Computed values

Task: estimate the r²SCAN result for C3P3W2Zr4 in C2/c.
Answer: mean Bader basin volume V_Bader of Zr 12.1 Å3, mean Bader basin volume V_Bader of W 13.8 Å3, mean Bader basin volume V_Bader of C 12.7 Å3 and mean Bader basin volume V_Bader of P 19.9 Å3

Task: estimate the r²SCAN+rVV10 result for Ag3Bi4CaSr2 in P-4m2.
Answer: mean imaginary part of the interband dielectric function from 800 to 2500 nm 8.7

Q: What does r²SCAN + SOC give for BaGaB4O8(OH)·H2O in C2/c?
A: The VB spin splitting is 0.00 meV, the α (VB spin splitting) is 0.00 eV Å, the conduction-band spin splitting Δc is 0.00 meV and the spin-splitting coefficient α for conduction electrons is 0.00 eV Å.

Task: estimate the r²SCAN result for Ba5CaGa4 in C2/m.
Answer: V/N 40.6 Å^3/atom

Q: What does r²SCAN give for Mg8PtBi2 in C2/m?
A: The ρλ figure of merit along the worst transport axis is 51.1 ×10⁻¹⁶ Ω m².

Q: What does r²SCAN give for CsTlCdF6 in Imma?
A: The n(Cd 4d) per atom summed over filled states is 9.9, the cadmium 4d band centre (filled states only, valence band top at zero) is -5.00 eV, the n(F 2p) per atom summed over filled states is 5.7 and the fluorine 2p band centre (filled states only, valence band top at zero) is -2.19 eV.

Task: estimate the r²SCAN+U result for LuO3V perovskite.
Answer: mean atomic spin moment of vanadium including its induced spin density 2 Bohr magnetons

Task: estimate the r²SCAN result for La3Sc2Sn3 in P63/mcm.
Answer: formation energy -0.76 eV/atom

Q: What does r²SCAN give for Ce2HfN4Zr in P2/m?
A: The Hf–N nearest-neighbor distance is 2.25 angstrom, the Zr–N nearest-neighbor distance is 2.28 angstrom and the Ce–N nearest-neighbor distance is 2.51 angstrom.

Q: What does r²SCAN give for In4Ni4Sr3 in I-43m?
A: The interband part of Im ε(ω) at a photon energy of 0.5 eV is 121, the interband part of Im ε(ω) at a photon energy of 0.75 eV is 53, the interband part of Im ε(ω) at a photon energy of 1 eV is 23, the interband part of Im ε(ω) at a photon energy of 1.25 eV is 17, the interband part of Im ε(ω) at a photon energy of 1.5 eV is 16 and the interband part of Im ε(ω) at a photon energy of 2 eV is 15.

Q: What does r²SCAN give for Ca2O6RuTl2 in C2/m?
A: The calculated electronic band gap Eg with SOC included is 0.00 eV.

Q: What does r²SCAN give for La5Pt2Rh2 in Cmce?
A: The n(Pt 5d) per atom summed over filled states is 8.9 and the occupied Pt 5d band center relative to the Fermi level is -3.49 eV.

Q: What does r²SCAN+U shifted to the HSE06 gap give for Ga2MgMnO6 in R3?
A: The photon energy at which the direct absorption coefficient reaches 1 μm⁻¹ is 4.24 eV, the calculated absorption onset relative to the band gap is 0.12 eV, the photon energy at which the direct absorption coefficient reaches 10 μm⁻¹ is 4.38 eV, the direct absorption coefficient at 589 nm is 0.00 per μm and the limiting efficiency of a 0.5-micrometre-thick solar cell based on the direct absorption spectrum is 0.0 %.

Q: What does r²SCAN give for MnNa2Np2S6 in C2/m?
A: The formation energy is -1.63 eV/atom.

Q: What does r²SCAN+rVV10 give for Ag3P2Rb3 in R-3m?
A: The electron effective mass mn* (density of states) is 0.43 m_e, the effective density of states at the conduction band edge at room temperature is 7e+18 cm⁻³, the CB1–CB2 separation is 0.59 eV, the mh is 1.1 m_e, the valence-band density-of-states effective mass is 2.3 m_e and the effective density of states for holes at room temperature is 8.6e+19 cm⁻³.

Q: What does r²SCAN+rVV10 give for AgTaTe4 in P-1?
A: The Drude plasma frequency is 1.30 eV, the rms electron group velocity at EF is 3.07 ×10⁵ m/s, the ρ0λ product is 95.9 ×10⁻¹⁶ Ω m², the minimum plasma frequency is 1.03 eV, the maximum Drude plasma frequency is 1.55 eV and the best-axis ρλ is 72.2 ×10⁻¹⁶ Ω m².